Simulation summary

Within PBE+D3(BJ), a 2D form of monoclinic In$_{4}$Se$_{3}$S (No. 12) (2L) is found to have a calculated bandgap energy of 1.17 eV.
Within PBEsol, a neutral missing nitrogen atom (5-fold site) in tetragonal Ca$_{3}$BN$_{3}$ (No. 123) (28-atom supercell, referenced to the pure elements) (remark: doubtful: it includes the strain energy of another functional's geometry) is found to have a ΔE$_{f}$ of 4.11 eV.